rhombohedral InRh2Ba [R-3m] by r2SCAN+SOC -> mean density of states in a window of roughly ±0.2 eV centred on EF 0.723 states/eV per atom, Fermi-surface average of vF 3.744 10⁵ m/s
monoclinic Al4CuCo3 [P2/m], (110) surface, d_slab = 4.6 Å by DFT-PBEsol -> mean density of states in a window of roughly ±0.2 eV centred on EF 0.721 states/eV per atom, spin polarization near the Fermi level -31.66 %, largest single-site spin moment (m_max) 0.564 Bohr magnetons
tetragonal Bi2NiZr4 [I4/mcm], (101) surface, d_slab = 11.5 Å by DFT-PBEsol -> mean density of states in a window of roughly ±0.2 eV centred on EF 1.027 states/eV per atom
SrAu4ZnIn, (100) film, about 7 Å thick, with Cu for the outermost Au by DFT-HSE06 (remark: doubtful) -> mean density of states in a window of roughly ±0.2 eV centred on EF 0.276 states/eV per atom
tetragonal NbGeAs [P4/nmm], (100) surface, d_slab = 8.9 Å by DFT-PBEsol -> mean density of states in a window of roughly ±0.2 eV centred on EF 0.543 states/eV per atom
Y5AsSb4 [I4/mmm], (001) surface, 15.1 Å film by DFT (LDA) -> mean density of states in a window of roughly ±0.2 eV centred on EF 0.134 states/eV per atom
InAgSr3, (001)-oriented slab, ~11 Å thick ({110} of the parent tetragonal lattice), outermost In replaced by Ga by HISS (remark: doubtful) -> mean density of states in a window of roughly ±0.2 eV centred on EF 0.718 states/eV per atom
GaCuIrV, (110)-oriented slab, thickness ≈ 10 Å, Au substituted for the outermost Cu by DFT-r2SCAN (remark: doubtful: a missing or small moment may come from starting with too little spin, or none) -> mean density of states in a window of roughly ±0.2 eV centred on EF 0.730 states/eV per atom